Simulation summary

cubic MnNiPtGa (space group F4̄3m); r²SCAN (remark: elastically unstable); theoretical density: 11.6 g/cc
monoclinic CaNbF₆ (space group C2/m); r²SCAN; theoretical density: 2.72 g/cc
monoclinic BaGa₂GeO₆ (space group C2/c); r²SCAN; theoretical density: 4.85 g/cc
tetragonal SrGa₂Al₂ (space group P4/nmm); r²SCAN; theoretical density: 4.40 g/cc
rhombohedral TiP₃TeO₁₂ (space group R3c); r²SCAN (remark: metallic, and in good metals electrons carry most of the heat); theoretical density: 3.22 g/cc; P-wave velocity VP: 6.37 km/s; speed of sound (transverse waves): 3.44 km/s; average speed of sound: 3.84 km/s; characteristic Debye temperature Θ: 475 K; κL,min: 1.3 W m⁻¹ K⁻¹
monoclinic MgMn₄Cr₂O₁₂ (space group C2); r2SCAN+U+rVV10; theoretical density: 4.42 g/cc
monoclinic MnN₂F₂ (space group C2/m); r2SCAN+rVV10 (remark: elastically unstable); theoretical density: 2.77 g/cc
tetragonal La₂Pt₄Ga₃Si (space group P4̄m2); r²SCAN (remark: elastically unstable); theoretical density: 11.2 g/cc
monoclinic copper(II) hexafluorozirconate (CuZrF₆) (space group C2/m); r²SCAN; theoretical density: 3.52 g/cc
trigonal In₆GaSn₂ (space group P3̄m1); r²SCAN; theoretical density: 6.96 g/cc
orthorhombic La₂PtCuSn₄ (space group Amm2); r²SCAN; theoretical density: 8.43 g/cc
monoclinic MnPd₂Te₆ (space group C2/m); r2SCAN+rVV10 (remark: elastically unstable); theoretical density: 7.15 g/cc
monoclinic C₁₀H₇FN₂O₂ (space group P2₁); r2SCAN+rVV10; theoretical density: 1.61 g/cc
orthorhombic CaAuSn₂ (space group Cmcm); r²SCAN (remark: elastically unstable); theoretical density: 7.95 g/cc
orthorhombic Sc₂GeS₄ (space group Pnma); r²SCAN; theoretical density: 3.25 g/cc
BaRuGe2 (space group P21/m); r²SCAN (remark: elastically unstable); theoretical density: 7.06 g/cc
monoclinic AuBS₂ (space group C2/c); r2SCAN+rVV10; theoretical density: 5.45 g/cc
tetragonal SrPd₂GaSn (space group P4/nmm); r²SCAN (remark: metallic, and in good metals electrons carry most of the heat); theoretical density: 7.47 g/cc; hydrostatic bulk modulus: 82.8 GPa; characteristic Debye temperature Θ: 172 K; κL,min: 0.47 W m⁻¹ K⁻¹
tetragonal Mg₅Pd₃ (space group I4/mcm); r²SCAN; theoretical density: 5.20 g/cc
tetragonal Ba₂CuAl₇ (space group P4̄m2); r²SCAN; theoretical density: 3.81 g/cc
Ba2PdAu7 (space group P-4m2); r²SCAN; theoretical density: 12.4 g/cc
hexagonal UAuSi (space group P6̄m2); r²SCAN; theoretical density: 12 g/cc
hexagonal Ba₃V₂S₇ (space group P6₃); r2SCAN+rVV10; theoretical density: 3.86 g/cc
monoclinic Ba₂IrF₈ (space group C2/m); r²SCAN; theoretical density: 5.16 g/cc